formula  space group  functional  result
Bi6WO12  R-3  HSE06  calculated direct band gap 3.61 eV; calculated band gap in the presence of spin-orbit coupling 2.76 eV
PbNd2Si2Se8 (010) surface  C2/c, No. 15  r2SCAN+rVV10  E$_{surf}$ 0.39 J m⁻²
MoTeSe  P$\bar{3}$m1  rev-vdW-DF2  V/N 22.9 A^3/atom
Cs$_2$SiSe$_4$  C2/m  HSE06  calculated direct band gap 2.90 eV
Tl2MgSnTe4  I-42m  r2SCAN+rVV10  calculated Kane parameter E$_p$ for the transition across the lowest direct bandgap 0.00 eV
Sc$_5$S$_6$  C2/m  PBEsol  magnetization M 0.00 μ_B/atom
PaAs2  P4/nmm  r2SCAN+rVV10  ratio of the second-largest to the largest principal plasma energy 1; α$_{sol}$ (flat surface) 47 %; visible light transmission (VLT) at 10 nm film thickness 16 %; plasmonic quality factor −ε$_1$/ε$_2$ at 633 nm 0.00; optical reflectivity at a wavelength of 633 nm 53 %; variation of reflectance R with polarisation at 633 nm 0 points
chalcopyrite LiAlTe$_2$  -  r2SCAN  formation energy from the elements -0.85 eV/atom